Task: estimate the r²SCAN result for BaIn$_2$ (Imma, orthorhombic).
Answer: density of states within about 0.4 eV of the Fermi energy 0.255 states/eV per atom, arithmetic mean of the Voigt and Reuss shear moduli 25.11 GPa, Young's modulus E in the Hill approximation 60.64 GPa, ν (Hill average) 0.208, longitudinal acoustic velocity (polycrystalline average) 3.305 km s⁻¹ and transverse acoustic velocity v$_T$ in polycrystalline form 2.008 km s⁻¹

Task: estimate the rev-vdW-DF2 result for Hf$_3$TaS$_5$Te$_3$ (P3m1, trigonal).
Answer: density of states within about 0.4 eV of the Fermi energy 0.363 states/eV per atom

Q: What does GGA-PBEsol give for Cu2GeTe3 (Cm)?
A: The density of states within about 0.4 eV of the Fermi energy is 0.408 states/eV per atom.

Q: What does PBEsol+SOC give for Fe$_2$Ni$_9$Ge (P4/mmm, tetragonal)?
A: The density of states within about 0.4 eV of the Fermi energy is 0.860 states/eV per atom, the maximum atom-resolved spin moment is 2.870 Bohr magnetons and the maximum absolute local orbital moment is 0.054 Bohr magnetons.